Computed values

| compound | case | theory | remark | ΔE of dissociation at 0 K [eV] |
|---|---|---|---|---|
| gas-phase dissociation RhCp(NCMe)⁻ → RhCp⁻ + MeCN | NCMe: acetonitrile | ωB97M-V//ωB97X-D3(BJ) | not checked against measurements; the ion may have a lower form | 1.98 |
| the gas-phase dissociation BCl2(hmds)⁺ → BCl(hmds)⁺ + Cl | hmds: bis(trimethylsilyl)amido | ωB97M-V//ωB97X-D3(BJ) | not checked against measurements | 1.73 |
| gas-phase dissociation FeCpEt(CO)2⁻ → FeCp(CO)2 + C2H5⁻ | - | ωB97M-V//ωB97X-D3(BJ) | not checked against measurements; the double hybrid and the other functionals disagree | 2.17 |
| gas-phase dissociation GaH2(hmds)⁻ → GaH(hmds)⁻ + H | hmds: bis(trimethylsilyl)amido | ωB97M-V//ωB97X-D3(BJ) | not checked against measurements | 2.07 |
| gas-phase dissociation Ti(tBu)(OMe)3⁻ → Ti(OMe)3 + tBu⁻ | - | ωB97M-V//ωB97X-D3(BJ) | not checked against measurements | 2.55 |
| gas-phase dissociation La(SiMe3)Cl2⁺ → LaCl2 + SiMe3⁺ | - | ωB97M-V//ωB97X-D3(BJ) | not checked against measurements | 1.57 |